WC predicts that fcc Au has a bulk modulus K of 166 GPa. In the lab, it shows a bulk modulus of 171 GPa.

DD-RSH-CAM gives CO2-III (Cmce) a calculated E_gap of 12.32 eV.

hybrid DFT (HSE06) predicts that Ta2SnTe6 (#12) has a calculated E_gap of 0.00 eV.

MACE-MPA-0 (machine-learned potential) predicts that Y6CdIn5 (#65) has a formation energy per atom of -0.49 eV per atom.

DFT (LDA) gives Mg4Pb3S6Se (#160) a formation energy per atom of -1.02 eV per atom.

DFT-PBEsol gives Co2Fe4Ni3 (#12) (with the lattice vectors of Co2Pt4Ni3) a net magnetization of 1.83 μB/atom.

DFT (r2SCAN) gives Ag3AsO3 (#161) (biaxially strained by +0.75% in the (0001) plane) an average volume per atom of 14.3 A^3/atom.

DFT (r2SCAN) gives In2SnGeTe4 (P2/m) a lattice parameter a of 7.559 Å, a b-axis length of 4.398 Å, a lattice parameter c of 7.597 Å, a mass density of 6.479 g cm⁻³, a mean nearest-neighbour distance of 3.058 Å and a lattice parameter β (conventional cell) of 109.0 deg.